Computed values

1. Sn3Ge3Se3TeS2 (space group Amm2), at 1.5 GPa: DFT (PBEsol) maximum first-shell bond length around tin 3.092 Å, change in cell volume -2.877 %
2. AgCuIn2 (space group Pmm2), at 4 GPa: DFT (r2SCAN) density of states N(E) averaged over approximately E_F ± 0.2 eV 0.261 states/eV per atom, average electron speed at the Fermi level 9.891 10⁵ m/s
3. ZrSi2N4 (space group Cc): DFT (PBE) volume 11.0 Å³/atom
4. Pt4Pd (space group R-3m): PET-MAD-S 1.6 (machine-learned potential) E_form -0.02 eV atom⁻¹
5. WFe (space group Cmmm), +1% uniaxial strain along [001]: DFT (PBEsol) volume 13.4 Å³/atom
6. TaHfCN (space group P3m1): PET-OMat-S (machine-learned potential) lowest optical-branch frequency at the BZ center (negative for an imaginary mode) 97.60 cm⁻¹
7. rhombohedral BiFeO3 (space group R3c), +2.4% biaxial strain in the (0001) plane, other dimensions held: DFT (PBEsol) (remark: doubtful) m_h* (harmonic average over directions) 3.613 mₑ, strain energy per atom 13.85 meV/atom
8. GeSb2S4, isolated sheet: vdW-DF-cx E_form -0.30 eV atom⁻¹